DFT results

initially clean Si(100)-p(2×2) with buckled dimers after adsorption of 6.8 I atoms per nm², removal of one surface atom as SiI4(g), 1.18 nm² cell; r²SCAN+rVV10 (remark: not checked against measurements; an upper bound); energy of removal at the most favourable site found, using surface ligands where any are needed 6.04 eV